[LDA] CoTeBr [No. 12] (remark: doubtful: the gap is so narrow that the bands may be inverted): mean electron mass = 0.55 electron masses
[LDA] Ba₂Ta₂O₇ [No. 12] (remark: doubtful: it includes the strain energy of another functional's geometry): energy of formation = -3.20 eV per atom
[r2SCAN] ScRh₃Si₇ [No. 167], zinc substitutional on silicon (ZnSi) (9-fold site), substituted fraction x = 1/28: density of states within about 0.4 eV of the Fermi level = 0.136 states/eV per atom
[HSE06] In₂SiS [No. 115]: volume = 27.2 Å³ per atom